Computed values

crystal & system & theory & length of the new O-H bond in the product [Å] \\
\hline
hydroxylated (101) surface of α-cristobalite SiO₂ with 4.9 single silanol groups nm⁻² & etch step (*O)SiF3 + HF(g) + H2O(g) → *OH + H2O(g) + SiF4(g) (HF breaking the last Si-O back bond, with H2O as the proton's relay; once the site has reacted with 2 HF), A = 1.63 nm² per surface cell & r²SCAN+rVV10 & 0.96 \\